First-principles data

* H diffusion along the Σ3 (110) twist grain boundary in bcc Mo: RPBE (remark: the same calculation in r2SCAN missed its lab check) H_i migration barrier, [1$\bar{1}$2] direction 0.41 eV, H_i migration barrier, [1$\bar{1}$$\bar{1}$] direction 0.42 eV